Simulation summary

Formula & Space group & Case & Functional & Remark & Result \\
\hline
trigonal GaCo$_2$Ge$_2$(0001) slab & P-3m1 & film 4.7 angstroms in thickness & HSE & - & E$_{vac}$ − E$_F$ 5.00 eV \\
trigonal Ru$_2$Ba$_3$NaO$_9$ & P-3m1 & neutral Na on the Ba site ($\mathrm{Na_{Ba}}$) (site 1 of 2), 30-atom host supercell, chemical potentials taken from the elemental phases & PET-OMat-S (machine-learned potential) & - & E$_{form}$ 3.78 eV \\
tetragonal Co$_8$Ta(101) slab & I4/mmm & film 9.6 angstroms in thickness & r²SCAN & - & magnetic moment per atom 1.40 μB per atom \\
InSb$_2$Se & - & neutral In vacancy ($\mathrm{V_{In}}$) in a sheet, cell size N$_{atoms}$ = 36 & GGA-PBEsol & doubtful & E$_{vac}$ − E$_F$ 5.25 eV \\
orthorhombic Sn$_4$PdRhCa$_2$ & Amm2 & substitutional Ag on the Rh site ($\mathrm{Ag_{Rh}}$), substituted fraction x = 1/4 & HSE & - & DOS near E$_F$ (about ±0.4 eV) 0.308 states/eV per atom \\
tetragonal ordered In$_{0.4}$Ga$_{0.4}$Al$_{0.2}$As & I-4m2 & neutral As vacancy ($\mathrm{V_{As}}$) (next to 2 Ga and 2 In), cell size N$_{atoms}$ = 30 & r²SCAN & - & average outward displacement of the defect's nearest neighbors -0.187 Å; maximum host-atom displacement 0.822 Å \\
Zn4InGaMg2 & P-1 & - & GGA-PBEsol & doubtful: it relaxed to a cell whose proportions differ from the given one's by over 8% & DOS near E$_F$ (about ±0.4 eV) 0.330 states/eV per atom; mixing enthalpy with respect to C2/m Zn$_2$GaMg and C2/m Zn$_2$InMg 4.873 meV atom⁻¹ \\
orthorhombic Pt$_2$YSi & Pnma & - & r²SCAN & - & length of lattice vector a 7.315 Å; b lattice parameter 6.924 Å; c 5.509 Å \\
hexagonal W$_3$Ta$_2$C$_5$ & P-6m2 & substitutional Nb on the Ta site ($\mathrm{Nb_{Ta}}$), x_Nb = 25% & HSE & - & DOS near E$_F$ (about ±0.4 eV) 0.325 states/eV per atom \\
V2W & P63/mmc & (10-10) surface, 8.5 Å film & r2SCAN+SOC & - & E$_{vac}$ − E$_F$ 4.51 eV \\
tetragonal ordered Mg$_{0.25}$Hg$_{0.25}$Zn$_{0.5}$Te & I-4 & - & GGA-PBEsol & - & isotropic shear modulus μ (Hill approximation) 17.32 GPa; VRH Young's modulus 45.95 GPa; elastic tensor component C$_{11}$ 59.37 GPa; elastic tensor component C$_{12}$ 37.34 GPa; elastic tensor component C$_{13}$ 36.71 GPa; elastic tensor component C$_{33}$ 57.11 GPa \\
tetragonal ordered InAs$_{0.25}$Sb$_{0.75}$ & I-42m & neutral In vacancy ($\mathrm{V_{In}}$), cell size N$_{atoms}$ = 32 & HSE & - & computed ε(lowest unoccupied) − ε(highest occupied) 0.000 eV \\
PdPtFe$_3$Mn & - & slab model of the (110) surface, film thickness ~8 Å, plane indexed on the ordered lattice, Cr replacing the outermost Mn atoms & GGA-PBEsol & doubtful & average nearest-neighbor distance 2.471 Å; distance between the outermost atomic planes 6.525 Å; separation between a replacement atom and the closest atom in the rest of the thin film 2.422 Å \\
tetragonal Sr$_8$Sb$_5$S & I-4 & neutral Sb vacancy ($\mathrm{V_{Sb}}$) (site 1 of 2), 28-atom host supercell, chemical potentials taken from the elemental phases & PET-MAD-S 1.6 (machine-learned potential) & - & E$_{form}$ 1.80 eV \\
tetragonal Sn$_4$CuAg$_3$La$_2$ & P-4m2 & neutral Cu on the Ag site ($\mathrm{Cu_{Ag}}$) (5-fold site), 30-atom host supercell, chemical potentials taken from the elemental phases & HSE & doubtful: it includes the strain energy of another functional's geometry & E$_{form}$ -0.24 eV \\
monoclinic Ag$_2$Ba$_4$O(010) slab & P2$_1$/m & film 11.7 angstroms in thickness & r2SCAN+rVV10 & - & E$_{vac}$ − E$_F$ 2.35 eV \\